Compound	Space group	Case	Theory	Remark	Result
corundum-type Ga2O3	-	interstitial Ni (Ni_i), defect conc. 1E20/cm3, q = +2, 2 unpaired e⁻, directional avg., excl. free-carrier scattering	r2SCAN + T-matrix and Boltzmann transport	this method missed its lab check on dopants that give free carriers; the defect's scattering is probably a little low; leaves out scattering by the defect's spin or reorientation	lattice thermal conductivity κL at room temperature for a boundary mean free path of 20 nm 5.10 W/m·K; lattice thermal conductivity κL at room temperature for a boundary mean free path of 100 nm 7.54 W/m·K; lattice thermal conductivity κL at room temperature for a boundary mean free path of 1000 nm 11.1 W/m·K
4H-SiC	-	Pd replacing Si (Pd_Si), 4H, hex. Si site, net charge +2, 1E+20 defects/cc, excl. free-carrier scattering	r2SCAN + T-matrix and Boltzmann transport	this method missed its lab check on dopants that give free carriers; the defect's scattering is probably a little low	κL (⊥ c, 300 K) 169 W/m·K; phonon thermal conductivity parallel to the c-axis at room temperature 149 W/m·K
B4 ZnO	-	Pb replacing Zn (Pb_Zn), charge state 0, defect concentration 1×10²⁰ cm⁻³, orientational average	r2SCAN + T-matrix and Boltzmann transport	this method missed its lab check	lattice thermal conductivity κL at room temperature in the mass-only approximation for defect scattering 29.8 W/m·K; lattice thermal conductivity at room temperature with defect scattering from force-constant changes only 29.4 W/m·K
zinc-blende BP	-	Mo replacing B (Mo_B), neutral charge state, 1 unpaired electron, defect concentration 1 × 10²⁰ cm⁻³	r2SCAN + T-matrix and Boltzmann transport	this method missed its lab check; leaves out scattering by the defect's spin or reorientation; rough, as its electronic state depends on the k-points	lattice thermal conductivity κL at room temperature for a boundary mean free path of 20 nm 25.3 W/m·K; lattice thermal conductivity κL at room temperature for a boundary mean free path of 100 nm 52.1 W/m·K; lattice thermal conductivity κL at room temperature for a boundary mean free path of 1000 nm 79.5 W/m·K
ZnInGaO4	R3m	Pt on Ga's site, ordered model, charge -1, Pt relaxed off the site, no free-carrier scattering, 1e20 defects/cm³, averaged over directions	PBEsol (partly with r2SCAN force constants) + T-matrix and Boltzmann transport	the same calculation in r2SCAN missed its lab check on dopants that give free carriers; the defect's scattering is probably a little low; the real, disordered material conducts heat much less well	lattice thermal conductivity κL at room temperature for a boundary mean free path of 20 nm 4.29 W/m·K; lattice thermal conductivity κL at room temperature for a boundary mean free path of 100 nm 6.72 W/m·K; lattice thermal conductivity κL at room temperature for a boundary mean free path of 1000 nm 10.8 W/m·K
α-GaN	-	Ce replacing Ga (Ce_Ga), N_defect = 1e20 cm^-3, charge state +1, free-carrier scattering omitted	HSE06 (partly with r2SCAN force constants) + T-matrix and Boltzmann transport	the same calculation in r2SCAN missed its lab check on dopants that give free carriers; the defect's scattering is probably a little low	κL (⊥ c, 300 K) 94.7 W/m·K; phonon thermal conductivity parallel to the c-axis at room temperature 88.5 W/m·K